Calculated properties

| Crystal | System | Theory | Remark | Frequency of the soft mode polarized along a [cm-1] | Frequency of the b-polarised soft phonon [cm-1] | ω_soft (E ∥ c) [cm-1] | Relative weight of the soft mode in the phonon part of the permittivity (E ∥ a) | Fractional soft-mode contribution to ε_ion along b | Soft-mode fraction of the ionic dielectric constant along c |
|---|---|---|---|---|---|---|---|---|---|
| SrTiO3 crystallized in a perovskite lattice | (111) epilayer with -3% biaxial strain, sp. gr. C2/m, pseudocubic a ≤ b ≤ c | PBEsol | the same calculation in r2SCAN+rVV10 missed its lab check; r2SCAN+rVV10 missed a lab check of how strain shifts anatase's soft mode; omits the quantum motion that keeps real SrTiO3 non-polar | 77 | 77 | 77 | 0.59 | 0.50 | 0.50 |
| rutile-type TiO2 with 1 Hf substituted for Ti per 8 formula units | (110) film clamped to the lattice of IrO2, space group Imm2, the ideal rutile cell's axes a ≤ b | PBEsol | the same calculation in r2SCAN+rVV10 missed its lab check; functionals give different space groups; for one orientation of the dopants; the cell is polar, so this may be a frozen ferroelectric's response; r2SCAN+rVV10 missed a lab check of how strain shifts anatase's soft mode; undoped rutile TiO2 comes out much too soft | 22 | 22 | 127 | 0.43 | 0.43 | 0.21 |
| perovskite SrTiO3 with 1 Ba for Sr in 4 formula units | (001) film clamped to the lattice of SrVO3, space group Cmm2, pseudocubic axes a ≤ b | PBEsol | the same calculation in r2SCAN+rVV10 missed its lab check; for one orientation of the dopants; the cell is polar, so this may be a frozen ferroelectric's response; r2SCAN+rVV10 missed a lab check of how strain shifts anatase's soft mode; omits the quantum motion that keeps real SrTiO3 non-polar | 162 | 71 | 81 | 0.21 | 0.30 | 0.40 |
| anatase TiO2:Al,Mo (2 Al and 1 Mo at Ti sites, 16-formula-unit cell) | lowest-energy arrangement identified, zero stress, space group P-4m2, ideal anatase cell setting with a ≤ b | r2SCAN+rVV10 | this method missed its lab check | 214 | 214 | 260 | 0.21 | 0.21 | 0.13 |